Co2Ge (P4/nmm, tetragonal), (001)-oriented surface, 11.7 Å film by HSE06 (remark: doubtful: it includes the strain energy of another functional's geometry) → surface energy 1.20 J/m²
CaMn4Al8 (Immm, orthorhombic), neutral Ca antisite on the Al site (Ca_{Al}) (12-fold site), 26-atom cell, from the pure elements by MACE-MPA-0 (machine-learned potential) → formation energy 2.72 eV
Ti2FeIn (P4/mmm, tetragonal), (110)-oriented surface, 4.1 Å film by r²SCAN → mean distance to the nearest neighbour 2.515 Å, distance between the film's outermost nuclei 2.287 Å, shortest distance between two atoms 2.329 Å
SrCuNiF6 (C2, monoclinic), (100)-oriented surface, 8.1 Å film by HISS → magnetic moment 0.33 μB per atom
Au3Ag2 (P4/m, tetragonal), (110)-oriented surface, 4.5 Å film by HSE06 → calculated band gap 0.00 eV
fluorite-type PtSn2 (Fm-3m, cubic), Pt-site Lu (Lu_{Pt}), 1 in 8 by r²SCAN → density of states within about 0.4 eV of the Fermi level 0.356 states/eV per atom
Ti2NbPd8 (C2/m, monoclinic), (100)-oriented surface, 13.2 Å film by LDA → density of states within about 0.2 eV of the Fermi level 0.709 states/eV per atom
FeCoNiAl (F-43m, cubic), Co-site Ru (Ru_{Co}), 1 in 8 by LDA → density of states within about 0.4 eV of the Fermi level 1.041 states/eV per atom, spin polarisation near the Fermi level -55.25 %, largest spin moment on one atom 2.562 μB
BaScAuSe3 (P21/m, monoclinic), (010)-oriented surface, 6.1 Å film by r2SCAN+SOC → electron affinity 3.39 eV
MgPb6S7 (C2/m, monoclinic) by PBEsol → bulk modulus 57 GPa
IrAsTe (P21/c, monoclinic), neutral Ir interstitial (Ir_{i}), 24-atom cell, from the pure elements by LAK (remark: doubtful: it includes the strain energy of another functional's geometry) → formation energy 3.86 eV
orthorhombic perovskite YGaO3 by r²SCAN → volume 11.0 Å³ per atom
Mg2Zn3S4Se (Cm), neutral S vacancy (site 3 of 4), 30-atom cell by HSE06 → mean outward shift of the defect site's first shell of neighbours -0.206 Å, largest shift of a host atom 0.579 Å
Mg4La2PtPd (Amm2, orthorhombic), (010)-oriented surface, 10.7 Å film by HSE06 → calculated band gap 0.00 eV
Ru4FeAl3 (P4/mmm, tetragonal), Fe-site Mn (Mn_{Fe}), 1 in 4 by HSE06 (remark: doubtful: it includes the strain energy of another functional's geometry) → substitution energy 0.07 eV
CdZn3Te4 (Pmm2, orthorhombic) by HSE06 → lattice constant a 4.406 Å, lattice constant b 8.841 Å, lattice constant c 6.257 Å, density 5.579 g/cm³, mean distance to the nearest neighbour 2.683 Å, mean distance from Zn to its 4 nearest neighbours 2.670 Å
Y3IrPtAgIn3 (P3, trigonal), Pt-site Ni (Ni_{Pt}), 1 in 6 by PBEsol → lattice constant a 7.652 Å, lattice constant c 3.767 Å, mean distance from the doped site to its 9 nearest neighbours 2.932 Å, change in volume per atom -0.314 %
Al5N4As (Cm, monoclinic), Al-site Sn (Sn_{Al}) (next to 4 N), 1 in 15 by PET-MAD-S 1.6 (machine-learned potential) → substitution energy 4.21 eV
Cs2TlCl5 (I4mm, tetragonal), neutral Tl vacancy defect (Vac_{Tl}), 32-atom cell, from the pure elements by LDA (remark: doubtful: it includes the strain energy of another functional's geometry) → formation energy 3.94 eV
ScIn2Ga3N6 (Cm), neutral N vacancy (site 1 of 6), 36-atom cell, from the pure elements by mBEEF (remark: doubtful: it includes the strain energy of another functional's geometry) → formation energy 2.40 eV
Ti13Nb3 (Amm2, orthorhombic), Ti-site Hf (Hf_{Ti}) (site 1 of 7), 1 in 26 by r²SCAN → density of states within about 0.4 eV of the Fermi level 1.295 states/eV per atom
Ag2SnSiTe4 (Fmm2, orthorhombic), Sn-site Au (Au_{Sn}), 1 in 4 by r²SCAN (remark: doubtful) → substitution energy 0.39 eV
CaY2Cu (P4/mmm, tetragonal), (110)-oriented surface, 7.4 Å film by HSE06 → work function 2.96 eV
Fe2Pt2Pd5 (C2/m, monoclinic), (010)-oriented surface, 7.6 Å film by HSE06 (remark: doubtful: the cells may be in different spin or electronic states, so their differences needn't come from the stated change) → work function 4.80 eV
PtGeS2Se (C2/m) by MS-PBEl (remark: doubtful: it includes the strain energy of another functional's geometry) → formation energy -0.29 eV per atom
mitrofanovite Pt3Te4 (R-3m), Ru substituting for Pt (next to 6 Te), 1 in 12 by PBEsol → substitution energy 0.97 eV
Ti2TaCrN3 (C2/m, monoclinic) by r²SCAN → density 8.226 g/cm³, mean distance to the nearest neighbour 2.059 Å, mean distance from Cr to its 4 nearest neighbours 2.078 Å, mean distance from Ta to its 4 nearest neighbours 2.121 Å
La2Rh4InSn3 (P-4m2, tetragonal), neutral In antisite on the Sn site (In_{Sn}) (4-fold site), 30-atom cell, from the pure elements by HSE06 (remark: doubtful: it includes the strain energy of another functional's geometry) → formation energy 0.43 eV
SrRuIrGa2 (I-4m2, tetragonal), (100)-oriented surface, 10.6 Å film by r2SCAN+SOC (remark: doubtful: it includes the strain energy of another functional's geometry) → surface energy 1.55 J/m²
Sc6Se5 (C2/m, monoclinic) by r²SCAN → density of states within about 0.4 eV of the Fermi level 0.617 states/eV per atom
K2ScInO4 (P2/m, monoclinic), O-site P (P_{O}) (next to 2 In and 1 Sc), 1 in 16 by rMS-RPBEl → net spin moment of the cell 0.998 μB, largest spin moment on one atom 0.320 μB
Ag2Cu4AsPS8 (Pm, monoclinic) by MS-PBEl → electron effective mass 0.24 electron masses